Compound, Space group, Method, Remark, Maximum local spin moment [μ_B], measured
calcite-type MnCO3, -, r²SCAN, not the ground state, 4.487, "ordered moment = 5 μB (calcite, for Mn)"
Ba3PtCrO6, C2/c, PBE+U, -, 3.670, -
Mg2MnFe2O5, P1, PBE+U, -, 4.570, -
Ba3V2O5F2, "I4/mmm, No. 139", r²SCAN, -, 1.720, -